r²SCAN+rVV10 run on Br4 Ga1 Rb1 in I41/a finished: net magnetic moment = 0.00 μB per atom